{"formula": "gaseous Os(C18H30)(cod) (C18H30 has SMILES CCc1c(CC)c(CC)c(CC)c(CC)c1CC)", "case": "from the crystal with space group P-1, 2 formula units per primitive cell, hypothetical packing copied from the Ru analogue", "xc": "rev-vdW-DF2", "dipole moment [D]": 3.35, "mean Os-C bond length [Å]": 2.220}